Computed values

- NiThSi(110) slab in No. 109, 4.3 Å thick layer: r²SCAN+rVV10 (remark: doubtful: the gap is so narrow that the bands may be crossed or inverted) computed band gap 0.04 eV
- HfZrO₄ (HZO) in No. 115, +1.2% biaxial strain in the (001) plane: HSE06 computed widest gap near the Fermi level 5.708 eV, computed gap between filled and empty levels 5.708 eV
- CrB-type YGe(100) slab, 6.4 Å thick layer: r2SCAN surface energy 1.63 J/m²
- SnNbHf₂S₈ in No. 10, sheet, number of layers: 1: r²SCAN+D3(BJ)-ATM+SOC work function 5.57 eV
- Mo₂W₂Ta₃P₇ in No. 156, manganese on the tungsten site (site 1 of 2), 1-in-6 replacement: HSE06 (remark: doubtful: it includes the strain energy of another functional's geometry) substitution energy 2.25 eV
- NbTiHfSi₆ in No. 8, neutral silicon vacancy (next to 4 Hf, 1 Nb and 4 Si), 36-atom host supercell: PBEsol density of states within about 0.4 eV of the Fermi level 0.646 states/eV per atom
- Mo₂TlPrO₈ in No. 126: Hartree-Fock largest spin moment on one atom 0.996 μB
- Ni₃VZr₂ in No. 166, neutral zirconium vacancy, supercell size: 24 atoms, reference: pure elements: PET-OMat-S (machine-learned potential) formation energy 2.04 eV
- Ni8Sb in I4/mmm: PET-OMat-S (machine-learned potential) shear modulus (Hill average) 63.05 GPa, Young's modulus (Hill average) 169.9 GPa, elastic constant C11 299.4 GPa, elastic constant C12 101.7 GPa, elastic constant C13 155.0 GPa, elastic constant C33 247.0 GPa
- Hf3Rh3Ni2B in P-62m, neutral Rh-on-Ni antisite, 27-atom cell: r2SCAN mean outward shift of the defect site's first shell of neighbours 0.046 Å, largest shift of a host atom 0.060 Å
- AlScLu₂O₆ in No. 146, neutral oxygen self-interstitial, supercell size: 40 atoms, reference: pure elements: MACE-MPA-0 (machine-learned potential) formation energy 0.57 eV
- Rh₁₄FeMo in No. 123: BEEF-vdW density of states within about 0.4 eV of the Fermi level 1.244 states/eV per atom, spin polarisation near the Fermi level 2.81 %, largest spin moment on one atom 3.008 μB